DFT results

Task: estimate the r²SCAN result for a Mg dopant on a W site (MgW) in beta-tungsten diphosphide (1 of 12 replaced).
Answer: substitution energy E_sub 1.6 eV

Q: What does HSE06 give for Zn substituting for Au in Cs5AuAs2 (R-3m) (1 in 4) (remark: doubtful: it includes the strain energy of another functional's geometry)?
A: The substitution energy E_sub is 1.0 eV.

Task: estimate the HSE06 result for a Te dopant on a Br site (TeBr) (site 1 of 3) in sodium tetrabromogallate (NaGaBr4) (Pnma) (1 of 16 replaced).
Answer: cell parameter a 14.15 angstrom, b-axis length 7.637 angstrom, lattice parameter c 7.844 angstrom, average distance from the dopant site to its nearest neighbor 2.551 angstrom and relative change in volume per atom 0.866 %

Q: What does rVV10 give for Zr2SeTe3 (Pm)?
A: The cell volume per atom is 30 Å^3/atom.